DFT results

HSE gives GaAgCl3Br (P1, triclinic) a calculated smallest direct gap of 4.641 eV.